Simulation summary

Within r2SCAN+rVV10, Ge2SbSe3 (P21/m) is found to have an absorption cross section per unit volume of a small sphere in water from 400 to 700 nm of 7.7 μm²/μm³ and an absorption cross section per unit volume of a small sphere in water from 700 to 1350 nm of 3.2 μm²/μm³.
CaRh4P3 (P4/mmm, #123) was studied in r²SCAN, where its absorption cross section per unit volume of a small sphere in water from 400 to 700 nm equals 17 μm²/μm³ and its absorption cross section per unit volume of a small sphere in water from 700 to 1350 nm equals 4.7 μm²/μm³.
Within r²SCAN, MnRhS4 (P21/c, #14) is found to have an absorption cross section per unit volume of a small sphere in water from 400 to 700 nm of 9.9 μm²/μm³ and an absorption cross section per unit volume of a small sphere in water from 700 to 1350 nm of 2.4 μm²/μm³.
SrRu2Sn3 (Cmcm, #63) was studied in r²SCAN, where its absorption cross section per unit volume of a small sphere in water from 400 to 700 nm equals 19 μm²/μm³ and its absorption cross section per unit volume of a small sphere in water from 700 to 1350 nm equals 7.9 μm²/μm³.
Within r²SCAN, Ba2Pd3AgGe4 (P-4m2) is found to have an absorption cross section per unit volume of a small sphere in water from 400 to 700 nm of 35 μm²/μm³ and an absorption cross section per unit volume of a small sphere in water from 700 to 1350 nm of 5.2 μm²/μm³.
Within r²SCAN, La2Ga3Ge2 (C2/m, #12) is found to have an absorption cross section per unit volume of a small sphere in water from 400 to 700 nm of 11 μm²/μm³ and an absorption cross section per unit volume of a small sphere in water from 700 to 1350 nm of 4.7 μm²/μm³.
La4Ir2Ag (R-3m, #166) was studied in r2SCAN+rVV10, where its absorption cross section per unit volume of a small sphere in water from 400 to 700 nm equals 20 μm²/μm³ and its absorption cross section per unit volume of a small sphere in water from 700 to 1350 nm equals 5.8 μm²/μm³.
Within r²SCAN, Ba4ONF2 (P2/m) is found to have an absorption cross section per unit volume of a small sphere in water from 400 to 700 nm of 7.1 μm²/μm³ and an absorption cross section per unit volume of a small sphere in water from 700 to 1350 nm of 32 μm²/μm³.
Within r²SCAN, Sc4GeC2As (P-6m2, #187) is found to have an absorption cross section per unit volume of a small sphere in water from 400 to 700 nm of 21 μm²/μm³ and an absorption cross section per unit volume of a small sphere in water from 700 to 1350 nm of 6.1 μm²/μm³.
Within r²SCAN, Ca2PdAuP2 (P-6m2) is found to have an absorption cross section per unit volume of a small sphere in water from 400 to 700 nm of 18 μm²/μm³ and an absorption cross section per unit volume of a small sphere in water from 700 to 1350 nm of 9.8 μm²/μm³.
CaNi2SiP (I4mm, #107) was studied in r²SCAN, where its absorption cross section per unit volume of a small sphere in water from 400 to 700 nm equals 20 μm²/μm³ and its absorption cross section per unit volume of a small sphere in water from 700 to 1350 nm equals 8.4 μm²/μm³.
Hf6IrSn (R-3, #148) was studied in r²SCAN, where its absorption cross section per unit volume of a small sphere in water from 400 to 700 nm equals 14 μm²/μm³ and its absorption cross section per unit volume of a small sphere in water from 700 to 1350 nm equals 4.7 μm²/μm³.
Within r²SCAN, VFe2Co (F-43m) is found to have an absorption cross section per unit volume of a small sphere in water from 400 to 700 nm of 8.7 μm²/μm³ and an absorption cross section per unit volume of a small sphere in water from 700 to 1350 nm of 4.3 μm²/μm³.
AgSc2S4 (Fd-3m, #227) was studied in r²SCAN, where its absorption cross section per unit volume of a small sphere in water from 400 to 700 nm equals 3.8 μm²/μm³ and its absorption cross section per unit volume of a small sphere in water from 700 to 1350 nm equals 21 μm²/μm³.
Within r2SCAN+rVV10, BaSrCuZn (R3m, #160) is found to have an absorption cross section per unit volume of a small sphere in water from 400 to 700 nm of 49 μm²/μm³ and an absorption cross section per unit volume of a small sphere in water from 700 to 1350 nm of 5.9 μm²/μm³.
Within r²SCAN, TiTa2Ir3 (Cmmm, #65) is found to have an absorption cross section per unit volume of a small sphere in water from 400 to 700 nm of 7.8 μm²/μm³ and an absorption cross section per unit volume of a small sphere in water from 700 to 1350 nm of 7.1 μm²/μm³.
Sr2CaAg2Al7 (R-3m, #166) was studied in r²SCAN, where its absorption cross section per unit volume of a small sphere in water from 400 to 700 nm equals 16 μm²/μm³ and its absorption cross section per unit volume of a small sphere in water from 700 to 1350 nm equals 5.5 μm²/μm³.
Within r²SCAN, Ti2AlSi2 (P4/mbm) is found to have an absorption cross section per unit volume of a small sphere in water from 400 to 700 nm of 11 μm²/μm³ and an absorption cross section per unit volume of a small sphere in water from 700 to 1350 nm of 4.4 μm²/μm³.
Mg5Ir6Si (Immm) was studied in r²SCAN, where its absorption cross section per unit volume of a small sphere in water from 400 to 700 nm equals 22 μm²/μm³ and its absorption cross section per unit volume of a small sphere in water from 700 to 1350 nm equals 6.7 μm²/μm³.
Mg3AuBi (P21/m, #11) was studied in r²SCAN, where its absorption cross section per unit volume of a small sphere in water from 400 to 700 nm equals 12 μm²/μm³ and its absorption cross section per unit volume of a small sphere in water from 700 to 1350 nm equals 5.0 μm²/μm³.
Rh3IrPt4 (C2/m, #12) was studied in r²SCAN, where its absorption cross section per unit volume of a small sphere in water from 400 to 700 nm equals 7.6 μm²/μm³ and its absorption cross section per unit volume of a small sphere in water from 700 to 1350 nm equals 1.5 μm²/μm³.
Within r²SCAN, Sc4TiAs5 (I4/m) is found to have an absorption cross section per unit volume of a small sphere in water from 400 to 700 nm of 13 μm²/μm³ and an absorption cross section per unit volume of a small sphere in water from 700 to 1350 nm of 6.3 μm²/μm³.
Within r²SCAN, ScZrAg (C2/m, #12) is found to have an absorption cross section per unit volume of a small sphere in water from 400 to 700 nm of 16 μm²/μm³ and an absorption cross section per unit volume of a small sphere in water from 700 to 1350 nm of 4.1 μm²/μm³.
Fe5Co (P-3m1) was studied in r²SCAN, where its absorption cross section per unit volume of a small sphere in water from 400 to 700 nm equals 15 μm²/μm³ and its absorption cross section per unit volume of a small sphere in water from 700 to 1350 nm equals 5.7 μm²/μm³.
YPd8P2 (C2/m, #12) was studied in r²SCAN, where its absorption cross section per unit volume of a small sphere in water from 400 to 700 nm equals 19 μm²/μm³ and its absorption cross section per unit volume of a small sphere in water from 700 to 1350 nm equals 4.7 μm²/μm³.
Within r²SCAN, Ca3ZnAl3 (C2/m) is found to have an absorption cross section per unit volume of a small sphere in water from 400 to 700 nm of 23 μm²/μm³ and an absorption cross section per unit volume of a small sphere in water from 700 to 1350 nm of 5.7 μm²/μm³.
Within r²SCAN, HfZrC (P3m1, #156) is found to have an absorption cross section per unit volume of a small sphere in water from 400 to 700 nm of 15 μm²/μm³ and an absorption cross section per unit volume of a small sphere in water from 700 to 1350 nm of 8.6 μm²/μm³.
YCu5Zn7 (Imm2, #44) was studied in r²SCAN, where its absorption cross section per unit volume of a small sphere in water from 400 to 700 nm equals 22 μm²/μm³ and its absorption cross section per unit volume of a small sphere in water from 700 to 1350 nm equals 2.7 μm²/μm³.
Within r²SCAN, RhAuAl2 (P4/mmm, #123) is found to have an absorption cross section per unit volume of a small sphere in water from 400 to 700 nm of 22 μm²/μm³ and an absorption cross section per unit volume of a small sphere in water from 700 to 1350 nm of 4.4 μm²/μm³.
Within r²SCAN, Sc2FePdC (P4/mmm, #123) is found to have an absorption cross section per unit volume of a small sphere in water from 400 to 700 nm of 19 μm²/μm³ and an absorption cross section per unit volume of a small sphere in water from 700 to 1350 nm of 7.8 μm²/μm³.
WRhIr4 (Cmmm, #65) was studied in r²SCAN, where its absorption cross section per unit volume of a small sphere in water from 400 to 700 nm equals 7.2 μm²/μm³ and its absorption cross section per unit volume of a small sphere in water from 700 to 1350 nm equals 2.6 μm²/μm³.
Nb2NiB3 (Fmmm, #69) was studied in r²SCAN, where its absorption cross section per unit volume of a small sphere in water from 400 to 700 nm equals 11 μm²/μm³ and its absorption cross section per unit volume of a small sphere in water from 700 to 1350 nm equals 5.3 μm²/μm³.